Simulation summary

[HSE06] sodium zirconium vanadium fluoride (NaZr₂VF₁₁) in C2/m, Mo_V, on 1 of 4 sublattice sites: computed widest gap near the Fermi level = 1.251 eV, computed gap between filled and empty levels = 1.251 eV, net spin moment of the cell = 11 μB, largest spin moment on one atom = 2.460 μB